{"compound": "Al1 Se2 Y4", "space_group": "I4/mmm", "method": "r2SCAN", "volume [A^3/atom]": 26.1}
{"compound": "Cd1 Sb2 Sn1", "space_group": "I-42d", "method": "r2SCAN", "volume [A^3/atom]": 35.0}
{"compound": "BGGS", "space_group": "P1", "method": "r2SCAN", "volume [A^3/atom]": 23.7}
{"compound": "Zn2BeO3", "space_group": "Cc", "method": "r2SCAN", "volume [A^3/atom]": 9.8}
{"compound": "Au8 Sn3", "space_group": "C2/m", "method": "r2SCAN+rVV10", "volume [A^3/atom]": 19.8}
{"compound": "Br4 Li1 Te1", "space_group": "P-1", "method": "r2SCAN+rVV10", "volume [A^3/atom]": 30.1}
{"compound": "Zr7N8", "space_group": "P-1", "method": "PBEsol", "volume [A^3/atom]": 12.4}
{"compound": "spinel CdRh2O4", "method": "r2SCAN+U", "volume [A^3/atom]": 12.2}